indium gallium aluminum oxide (InGaAl2O6) [No. 146], under 2.5 GPa by rSCAN → electron effective mass 0.33 electron masses
gallium aluminum oxide (GaAlO3) [No. 8], -0.5% biaxial strain parallel to (001) by PBE+D3(BJ) → electron effective mass 0.31 electron masses
As2 Ga3 N1, free-standing 2D crystal, in the unit cell of Ga3P2N by r2SCAN meta-GGA → electron effective mass 0.13 electron masses
lanthanum scandium oxide (LaScO3) [No. 156] by SCAN → electron effective mass 1.72 electron masses